First-principles data

DFT-r2SCAN run on Ga2Y2ScN5 (R3m, No. 160) finished: calculated smallest direct gap = 1.832 eV
DFT-PBEsol run on AlGa4Sb3As2 (Imm2, No. 44) (remark: without LO-TO splitting) finished: maximum zone-center phonon frequency (no LO-TO splitting) = 319 1/cm
HSE06+D3(BJ) run on AsOF (Pna21), +2% uniaxial strain along [001] finished: calculated band gap = 5.42 eV
PET-OMAD-S (machine-learned potential) run on AlBP2 (Cm, No. 8) finished: average volume per atom = 15.7 Å³ per atom
DFT-r2SCAN run on GaV3O8 (Cm, No. 8), -2.4% [010] uniaxial strain finished: d_max from O to its first coordination shell = 2.247 Å, mean transverse strain ε_trans = 0.846 %
DFT-PBEsol run on Ag2HgI4 (I-42m, No. 121) finished: lowest zone-centre optic mode frequency (negative when imaginary) = 30.21 1/cm
DFT-PBEsol run on HfMoSn2S8 (C2/m), at 2 GPa finished: average volume per atom = 21.2 Å³ per atom
PET-OMAD-S+D3(BJ) (machine-learned potential) run on Mg4Se3S (Pm-3m, No. 221) finished: κl,avg (300 K) = 12.13 W/(m·K), mean κ_lat of the monoisotopic crystal at room temperature = 12.49 W/(m·K)